Simulation summary

| formula | space group | case | functional | remark | substitution energy E_sub [eV] |
|---|---|---|---|---|---|
| Sc2TiN3 | I4/mmm | B substituting for N (next to 5 Sc and 1 Ti), 1 in 15 | PET-OMat-S (machine-learned potential) | - | 4.44 |
| Rb2MnBr4 | I4/mmm | Cs_Rb, substituted fraction x = 1/8 | HSE06 | doubtful: it includes the strain energy of another functional's geometry | -0.13 |
| wolframite-type indium niobate | - | Ir_Nb, substituted fraction x = 1/4 | PBEsol | - | 7.94 |
| GeC | P3m1 | B substituting for Ge (site 5 of 5), 1 in 15 | PBEsol | - | 1.05 |